{"formula": "trigonal In2CdAu9", "sg": "P-3m1", "xc": "r2SCAN", "lowest optical phonon at the zone centre (negative if imaginary) [cm⁻¹]": 23.08}
{"formula": "triclinic GaPS2TeSe", "sg": "P1", "xc": "PET-OMAD-S (machine-learned potential)", "lowest optical phonon at the zone centre (negative if imaginary) [cm⁻¹]": 60.72}
{"formula": "rhombohedral ordered Hg0.25Mg0.75S0.75Te0.25", "sg": "R3m", "xc": "SevenNet-l3i5 (machine-learned potential)", "lowest optical phonon at the zone centre (negative if imaginary) [cm⁻¹]": 29.62}
{"formula": "BiO2", "sg": "C2/c", "case": "+1% uniaxial strain along [001]", "xc": "PBEsol", "lowest optical phonon at the zone centre (negative if imaginary) [cm⁻¹]": 51.34, "mean electronic relative permittivity": 7.378, "long-wavelength refractive index (mean over directions)": 2.716}
{"formula": "tetragonal InZnSc2", "sg": "P4/mmm", "case": "under +4.5% shear between [100] and [001]", "xc": "HSE06", "lowest optical phonon at the zone centre (negative if imaginary) [cm⁻¹]": 107.3}
{"formula": "tetragonal CrVMoTiC2", "sg": "P4mm", "xc": "MACE-MPA-0 (machine-learned potential)", "lowest optical phonon at the zone centre (negative if imaginary) [cm⁻¹]": 168.7}
{"formula": "monoclinic LiHSe", "sg": "Cc", "case": "under uniaxial strain of -0.8% in the [001] direction", "xc": "PBEsol", "lowest optical phonon at the zone centre (negative if imaginary) [cm⁻¹]": 74.55}
{"formula": "tetragonal InBN2", "sg": "P-4m2", "xc": "PET-MAD-S 1.6 (machine-learned potential)", "lowest optical phonon at the zone centre (negative if imaginary) [cm⁻¹]": 244.2, "mean lattice thermal conductivity at 300 K [W/(m K)]": 30.03, "lattice thermal conductivity across the c axis at 300 K [W/(m K)]": 31.33, "lattice thermal conductivity along the c axis at 300 K [W/(m K)]": 27.44, "mean lattice thermal conductivity at 300 K with a single isotope of each element [W/(m K)]": 30.22}
{"formula": "Mg3Cd2ZnS6", "sg": "P-4m2", "xc": "r2SCAN", "lowest optical phonon at the zone centre (negative if imaginary) [cm⁻¹]": 43.27, "mean lattice thermal conductivity at 300 K [W/(m K)]": 9.128, "lattice thermal conductivity across the c axis at 300 K [W/(m K)]": 10.86, "lattice thermal conductivity along the c axis at 300 K [W/(m K)]": 5.673, "mean lattice thermal conductivity at 300 K with a single isotope of each element [W/(m K)]": 9.449}
{"formula": "orthorhombic Li5NBr2", "sg": "Immm", "case": "at 12 GPa", "xc": "LDA", "lowest optical phonon at the zone centre (negative if imaginary) [cm⁻¹]": 103.6, "mean electronic relative permittivity": 4.347, "long-wavelength refractive index (mean over directions)": 2.085}
{"formula": "triclinic BeMgCsCl5", "sg": "P1", "xc": "HSE06", "lowest optical phonon at the zone centre (negative if imaginary) [cm⁻¹]": 30.85}
{"formula": "tetragonal MgI2", "sg": "I-42d", "xc": "PBEsol", "lowest optical phonon at the zone centre (negative if imaginary) [cm⁻¹]": 32.89, "mean electronic relative permittivity": 3.584, "long-wavelength refractive index (mean over directions)": 1.893, "birefringence (extraordinary less ordinary index)": 0.014}
{"formula": "tetragonal Al3NAs2", "sg": "I-4m2", "case": "+4.5% biaxial strain parallel to (001)", "xc": "PBEsol", "lowest optical phonon at the zone centre (negative if imaginary) [cm⁻¹]": 85.07, "mean lattice thermal conductivity at 300 K [W/(m K)]": 11.03, "lattice thermal conductivity across the c axis at 300 K [W/(m K)]": 12.86, "mean lattice thermal conductivity at 300 K with a single isotope of each element [W/(m K)]": 11.03}
{"formula": "AuCd-type PtNb", "case": "under uniaxial strain of +1.6% in the [001] direction", "xc": "SevenNet-0 (machine-learned potential)", "lowest optical phonon at the zone centre (negative if imaginary) [cm⁻¹]": 61.10}
{"formula": "orthorhombic Au2BaGeSe4", "sg": "I222", "xc": "PBEsol", "lowest optical phonon at the zone centre (negative if imaginary) [cm⁻¹]": 21.30, "mean lattice thermal conductivity at 300 K [W/(m K)]": 0.611, "mean lattice thermal conductivity at 300 K with a single isotope of each element [W/(m K)]": 0.613}
{"formula": "tetragonal ordered AlP0.5As0.5", "sg": "P-4m2", "case": "at 4 GPa", "xc": "PBEsol", "lowest optical phonon at the zone centre (negative if imaginary) [cm⁻¹]": 102.6}